Crystal; Space group; System; Method; Remark; Result
aluminium nitride; -; Hf_Al–Si_Al center, charge -1, spin 1/2, about Cs symmetry, nucleus: N with 3 Al at 1.86 to 1.89 Å and 1 Hf at 2.11 Å, 2.11 Å from the atom with the most spin, mean of 2 alike; DD-PBE0 on HSE06 geometries; -; "isotropic ¹⁴N hfcc 1.75 MHz; dipolar hyperfine coupling T of ¹⁴N (A∥ = A_iso + 2T) 1.43 MHz; ¹⁴N NQCC -0.91 MHz; net spin within the atom's Voronoi cell 0.042 electrons"
Sr-doped antipolar orthorhombic Pbca Hf0.25Zr0.75O2 with 3.12% Sr on the cation sites and 1.56% charge-compensating O vacancies on the O sites; -; 0 GPa, Zr24Hf7SrO63 quasirandom supercell, single configuration; r2SCAN+rVV10; -; volume per cation site 33.76 Å³
VSi2; P6222; interstitial C, under 1 bar each of CH4 and H2, if no compound forms; DFT (r2SCAN); not checked against measurements; "base-10 logarithm of the solid solubility of carbon at 100 °C in atoms per matrix atom -44.9; base-10 logarithm of the solid solubility of carbon at 400 °C in atoms per matrix atom -22.7; base-10 logarithm of the solid solubility of carbon at 800 °C in atoms per matrix atom -12.2"
amorphous InGaZnO_x (In/Ga/Zn molar ratio 2/3/1); -; "In atom (with a share of the trapped electrons; neighbours O at 2.16, 2.21 and 2.33 Å; H at 1.91 Å; nearest metal Ga at 2.55 Å; 1.74 Å from the defect) at an O vacancy holding one H (charge -1; as H on metal; the missing O was bonded to 2 In, 1 Ga and 1 Zn; nearest metals In at 1.7 Å, Zn at 2.2 Å, Ga at 2.3 Å, In at 3.1 Å and Ga at 3.4 Å)"; LAK ΔSCF on r2SCAN geometries; "not checked against measurements; a learned potential made the glass; it may ionize in a larger cell; metals trap two of the electrons, and in HSE06 such forms are almost never as stable as charge +1; without the cell's charged background, about 0.2 eV higher per unit of positive charge"; In 3d binding energy relative to the average for indium in the defect-free film -0.47 eV
ZrSi2; Cmcm; cleavage on the (001) plane, C49 structure, axes c < a < b, cut between atomic planes 1.83 Å apart, with Zr and Si outermost on both sides; DFT (r2SCAN); not checked against measurements; "Griffith work of fracture after relaxation in a 1×1 in-plane cell (both fracture surfaces together) 3.05 J/m²; unrelaxed work of separation (both surfaces combined) 3.45 J/m²; maximum traction under rigid separation 30.2 GPa; critical opening δ_c at peak cohesive stress 0.55 Å; rigid W_sep per broken bond 0.66 eV"
oxidation of the Ge-Si bond in the SiGe cluster model Ge(OH)3-SiH3 by aqueous peracetic acid; -; microsolvated by 3 additional H2O, c(etchant) = 1 mol/L, oxidation in multiple steps; r2SCAN-D4/SMD//B3LYP-D4; "this method missed its lab check; the change with temperature is unreliable; ωB97M-V's barriers for Ge and SiGe are far above those from measured etch rates"; log10 of the reaction rate per bond in 1/s from the Eyring equation at 80 °C with 1 M etchant 3.9
4H-carborundum; P63mc; S_C–F_i center, most stable configuration of each charge state; hybrid DFT (HSE06); not checked against measurements; "Ω_rel for q = -1 with E_F at the valence-band maximum 18.3 Å³; relaxation volume in charge state -1 with the Fermi level at the conduction band minimum 17.9 Å³; formation energy shift per percent of tensile biaxial (001) strain, q = -1, at E_F = E_V -450 meV/%; strain derivative of the defect formation energy for uniaxial stress along [100] (tensile strain positive), charge state -1, E_F at the VBM, minimum over defect orientations -187 meV/%; upper limit over orientations of the formation energy vs. tensile strain slope, uniaxial stress along [100], charge -1, Fermi energy at the valence band edge -161 meV/%"
bare (110)-oriented rutile GeO2 surface; -; "etch step *OH + *OH → *O + H2O(g) (H2O forming from OH and a neighbouring OH; once the site has reacted with 2 HCl), cell area 1.07 nm²"; r2SCAN+rVV10; "sensitive to the slab's thickness; the initial surface may have a lower form"; "ZPE correction to the activation barrier -0.14 eV; ΔZPE (separated products minus reactants) -0.14 eV"
CHOH/Rh(111) with 1.9 acac nm⁻² preadsorbed; -; 1.57 nm² cell, acac: acetylacetonate; r2SCAN+rVV10//rev-vdW-DF2; "the same calculation in rev-vdW-DF2 missed its lab check on clean surfaces; the slab's lower magnetic state isn't used"; E_f [CH4(g)/H2O(g)/H2(g) reference] 1.14 eV
gaseous Ti(MeCp)I3; -; name: triiodo(methylcyclopentadienyl)titanium; G0W0@ωB97X-D3(BJ)//ωB97X-D3(BJ); not checked against measurements; "E_B of occupied level 7 (numbered from the HOMO, degenerate levels grouped) 10.6 eV; E_B of occupied level 8 (numbered from the HOMO, degenerate levels grouped) 10.9 eV; E_B of occupied level 9 (numbered from the HOMO, degenerate levels grouped) 13.4 eV; E_B of occupied level 10 (numbered from the HOMO, degenerate levels grouped) 13.7 eV; E_B of occupied level 11 (numbered from the HOMO, degenerate levels grouped) 14.0 eV; E_B of occupied level 12 (numbered from the HOMO, degenerate levels grouped) 14.4 eV"
moly disilicide; I4/mmm; unsupported 2.94-nm-thick nanosheet with (110) faces, made, 13 atomic layers thick, top surface covered by an ordered oxygen overlayer at 5.6 atoms nm⁻², T = 300 K, current ∥ [1-1-1], from atomic-sphere projections; DFT (r2SCAN); -; "ballistic conductance projected onto layer 6 from the top (Mo + Si), normalized to the total 3.8 %; ballistic conductance projected onto layer 7 from the top (Mo + Si), normalized to the total 3.7 %; ballistic conductance projected onto layer 8 from the top (Mo + Si), normalized to the total 3.9 %; ballistic conductance projected onto layer 9 from the top (Mo + Si), normalized to the total 4.2 %; ballistic conductance projected onto layer 10 from the top (Mo + Si), normalized to the total 4.7 %; ballistic conductance projected onto layer 11 from the top (Mo + Si), normalized to the total 5.2 %"
orthorhombic Sb2Se3; Pnma; Al on Sb's site, on the 4c site with 5 Se neighbours at a mean 2.84 Å, with the pure elements as reservoirs; rev-vdW-DF2 with HSE06 band edges; not checked against measurements; "defect formation energy E^f for a mid-gap Fermi level -1.02 eV; thermodynamically stable charge state at E_F = E_VBM + E_g/2 0.00 e"